At the DFT-PBE level, Ba2Y4Rh11 (P-3m1) shows a volume per atom of 20 Å3/atom.
According to DFT-r2SCAN, trigonal V$_{2}$Si$_{2}$O$_{9}$ (P-3m1) has a theoretical band-gap energy of 3.6 eV.